DFT results

r²SCAN predicts that Ca3MgF8 (Pm-3m) (remark: doubtful: the cell and its end members may not have kept one structure) has an E_mix (ref. CaF₂ and MgF₂, both Fm3̄m) of 36.25 meV per atom.